First-principles data

* Gd<sub>2</sub>PbSe<sub>4</sub> in P2/m, monoclinic: r2SCAN meta-GGA net magnetic moment 0.0 μB/atom
* In<sub>2</sub>CaSb<sub>2</sub> in P6<sub>3</sub>/mmc, hexagonal: r2SCAN+rVV10 net magnetic moment 0.0 μB/atom
* PdCu4 in Cmmm: r2SCAN meta-GGA net magnetic moment 0.0 μB/atom
* In<sub>2</sub>Y<sub>6</sub>O in Fm-3m, cubic: r2SCAN meta-GGA (remark: the magnetic order is undecided) net magnetic moment 0.4 μB/atom
* CdLa<sub>3</sub>O in Pm-3m, cubic: r2SCAN meta-GGA net magnetic moment 0.0 μB/atom
* 1T-PtSe<sub>2</sub>: r2SCAN+D4 net magnetic moment 0.0 μB/atom
* Nd3CuO in Cmcm, no. 63: r2SCAN meta-GGA (remark: 4f moments left out) net magnetic moment 0.1 μB/atom
* Au<sub>4</sub>SO<sub>4</sub>Te in P2<sub>1</sub>3, cubic: r2SCAN meta-GGA net magnetic moment 0.0 μB/atom